DFT results

compound; space group; system; method; remark; result; observed
LiPtGaAl; F-43m; -; DFT (r2SCAN); -; electron-phonon resistivity at 300 K 8 μΩ cm; -
barium lanthanum beryllium oxide BaLa2BeO5; I4/mcm; -; PBEsol, of the electrons alone, at long wavelengths; -; "n 2.199; birefringence 0.087"; -
intermetallic BaAuPb3; I4mm; -; DFT (r2SCAN); -; smallest principal value of the phonon-limited resistivity tensor at 300 K 21.67 μΩ cm; -
potassium platinum oxide K2PtO3; C2/m; temperature: 300; Boltzmann equation in PET-MAD (on a structure that the potential relaxed and DFT didn't); -; Λ at κ_cum/κL = 0.5 (MLP-based phonon BTE, 300 K) 4.3 nm; -
ordered Na1.5Li1.5AlF6; Ia-3d; -; DFT (r2SCAN); without LO-TO splitting; ω_max(Γ) 676 cm-1; -
KAsBr4; Pnna; -; hybrid DFT (HSE06); -; computed energy band gap 3.8 eV; -
Co3Ge2Si; P6/mmm; -; r²SCAN+rVV10; -; "charge-current spin polarization Pj (majority spin positive) 0.0 %; root-mean-square band velocity at EF 6.49 10⁵ m/s; minimum directional plasma frequency 2.23 eV; electron mean free path–resistivity product λρ_0 12.1 10⁻¹⁶ Ω m²; resistivity times electron mean free path along the axis where the product is smallest 4.8 10⁻¹⁶ Ω m²; ρ × λ (worst-case axis) 50.1 10⁻¹⁶ Ω m²"; -
stibiotantalite (TaSbO4); -; -; DFT (r2SCAN); -; "high-frequency relative permittivity 5.33; frequency of the softest optical mode at the Brillouin-zone center 41 cm-1; highest phonon frequency at Γ with the non-analytical term correction 930 cm-1; mean infrared-active phonon frequency 63 cm-1; phonon contribution to the static relative permittivity 61.8"; -
sodium calcium titanium sulfide Na2CaTiS4; P2; start: r²SCAN; GW (G0W0@r²SCAN); -; computed energy band gap 2.4 eV; -
ScTi2B6; P6/mmm; -; DFT-PBEsol; -; isochoric thermal pressure coefficient γV at 300 K calculated with PBEsol 3.58 MPa/K; -
potassium rhodium arsenide K3RhAs; P4/nmm; -; DFT-PBEsol; -; "density 2.37 g/cm³; D(EF) 0.59 per eV per atom"; -
magnesium titanium sulfide Mg2TiS4; Cmm2; -; hybrid DFT (HSE06); -; computed energy band gap 1.8 eV; -
PbCd2O4; Pbam; -; hybrid DFT (HSE06); -; computed lowest direct bandgap 1.27 eV; -
intermetallic Hf2CuAl5; P4/mmm; -; DFT (r2SCAN); -; electron-phonon resistivity at 300 K 9 μΩ cm; -
Fr2NaAsI6; Fm-3m; -; DFT (r2SCAN); -; "pressure coefficient of the mean refractive index 61.20 10⁻³ per GPa; max. stress optical coefficient (SOC) 78.35 per TPa; maximum acousto-optic figure of merit M2 for longitudinal waves 189.99 10⁻¹⁵ s³/kg; Brillouin figure (n⁷p²/ρv)_max 661.6 10⁻⁹ m² s/kg"; -
CsBrCl2; Pnma; -; evGW0; -; computed energy band gap 5.9 eV; -
Be4AlAsSe4; R3m; -; r²SCAN+rVV10; -; computed lowest direct bandgap 2.91 eV; -
intermetallic Ca3Pt; Cmcm; -; DFT (LDA); -; E_f -0.6 eV per atom; -
BaMgF4 (barium magnesium tetrafluoride); Cmc21; -; r²SCAN, of the electrons alone, at long wavelengths; -; "birefringence 0.027; n 1.499"; refractive index = 1.4436 (single crystal, least principal value)
sodium calcium copper antimonide NaCaCu2Sb4; P4mm; -; DFT-PBEsol; -; net magnetic moment μ 0.0 μB/atom; -
beta-TiCl3; P63/mcm; -; r²SCAN, for the best-conducting or the mean polarisation; -; lowest plasmon energy ħω_p (highest-conductivity or averaged polarization) 1.79 eV; -
MoSi2P4; P63/mmc; -; hybrid DFT (HSE06); -; computed energy band gap 1.1 eV; -
Na4Al3Ge3O12Cl; P-43n; -; hybrid DFT (HSE06); -; computed lowest direct bandgap 6.00 eV; -
CsBaF3; R-3; -; DFT (r2SCAN); -; E_f -3.6 eV per atom; -